Computed values

DFT-PBEsol predicts that ZrWN$_{2}$ (zirconium tungsten nitride) [#164] has a density of states within about 0.2 eV of the Fermi energy of 0.292 states/eV per atom and an avg. Fermi velocity v$_{F}$ of 3.640 10⁵ m/s. DFT-PBEsol gives Ta3ZrC4 [Cmmm] a density of states within about 0.2 eV of the Fermi energy of 0.302 states/eV per atom.